Tl2Ti4O9 in C2/m was studied in r2SCAN meta-GGA, where its density equals 5.88 g/cm³, its energy above competing phases equals 1 meV/atom and its cohesive energy equals 6.07 eV/atom. Within r2SCAN meta-GGA, SrCa(CO3)2 in Pmc21 is found to have a density of 3.34 g/cm³, an energy above competing phases of 3 meV/atom and a cohesive energy of 6.04 eV/atom. Hf2Pd in I4/mmm was studied in r2SCAN meta-GGA, where its density equals 13.31 g/cm³, its energy above competing phases equals -46 meV/atom, its cohesive energy equals 6.12 eV/atom and its states at Fermi level equals 0.57 per eV per atom. Within r2SCAN meta-GGA, BMg₂O₅Ti in Pbam, no. 55 is found to have a density of 3.56 g/cm³, an energy above competing phases of 26 meV/atom and a cohesive energy of 6.14 eV/atom.